DFT results

HfWTi2Si4 [Pm] by PET-OMAD-S (machine-learned potential) → lowest optical phonon frequency at Γ (imaginary shown as negative) 123.4 cm-1
TaRuCoAl [P4mm] by DFT-PBEsol → lowest optical phonon frequency at Γ (imaginary shown as negative) 143.5 cm-1
ordered Sn0.5Ge0.5O2 [Pnc2] by DFT-PBEsol → lowest optical phonon frequency at Γ (imaginary shown as negative) 150.4 cm-1, relative permittivity εr (electronic contribution, averaged over directions) 4.788, orientationally averaged refractive index in the long-wavelength limit 2.188
SbAlPAs [Pmm2] by DFT-PBE → lowest optical phonon frequency at Γ (imaginary shown as negative) 91.14 cm-1
TiBiFe2O6 [R3] by PET-OMat-S (machine-learned potential) → lowest optical phonon frequency at Γ (imaginary shown as negative) 110.2 cm-1
MgGa3 [Pm-3m] by PET-OMat-S (machine-learned potential) → lowest optical phonon frequency at Γ (imaginary shown as negative) 92.44 cm-1
HgZnTe2 [R3m], +3% biaxial strain in the (0001) plane by rev-vdW-DF2 → lowest optical phonon frequency at Γ (imaginary shown as negative) 25.65 cm-1
MgGeN2 [P-6m2] by MACE-MPA-0 (machine-learned potential) → lowest optical phonon frequency at Γ (imaginary shown as negative) 124.2 cm-1